hexagonal ZnO (space group P6$_{3}$mc, hexagonal), Na_i at the threading screw dislocation (b = c), b = [0001], line direction [0001], lowest-energy core found, one defect every 10.4 Å along the line by dielectric-dependent r2SCAN hybrid on r2SCAN geometries (remark: the same calculation in r2SCAN missed its lab check in Si; the core shifts or is rebuilt, so it depends on the defects' spacing) -> E$_{b}$ to the dislocation (q = +1, E$_{b}$ > 0 attractive) 2.13 eV
β-Si$_{3}$N$_{4}$(0001) (NH$_{2}$: 6.0 nm⁻², NH: 6.0 nm⁻²), band of the N-H stretch of weakly hydrogen-bonded NH bonded to two Si (mixed with the antisymmetric N-H stretch of weakly hydrogen-bonded NH2 bonded to Hf and Si; one mode per cell) at the reacting site after the step N-H* + Hf(NMe2)4 → N-Hf(NMe2)3* + HNMe2, simulation cell of 1.5 nm² by r2SCAN+rVV10 (remark: not checked against measurements; the product may have lower forms) -> per-cell infrared absorption intensity for light polarized normal to the surface 2.7 km/mol
amorphous In-Ga-Zn-O (In:Ga:Zn = 1:3:2), In atom (bonded to 4 O; to 5 O without the defect; 2.30 Å from the defect) at an O vacancy (charge +2; the missing O was bonded to 2 In, 1 Ga and 1 Zn; nearest metals Zn at 2.2 Å, In at 2.3 Å, In at 2.3 Å, Ga at 2.9 Å and Ga at 3.2 Å) by LAK on r2SCAN geometries (remark: such values missed their lab check, which had only other elements; a learned potential made the glass; the sign means little, as η is near 1) -> nuclear quadrupole interaction constant C_Q(¹¹⁵In) 259 MHz
amorphous In-Ga-Zn-O (In:Ga:Zn = 1:2:1), O atom (bonded to 1 In, 1 Ga and 1 Zn; 3.78 Å from the defect) at an O vacancy holding one H (charge +1; as H on metal; the missing O was bonded to 1 In and 2 Ga; nearest metals Ga at 1.7 Å, In at 2.7 Å, Ga at 2.9 Å, Ga at 3.0 Å and Zn at 3.1 Å) by r2SCAN meta-GGA (remark: not checked against measurements; a learned potential made the glass; without the cell's charged background, about 0.2 eV higher per unit of positive charge; with the core hole its sign may differ) -> initial-state chemical shift of the O 1s binding energy from its mean in the defect-free film -0.62 eV, defect-induced initial-state shift in the O 1s binding energy of the same atom -0.09 eV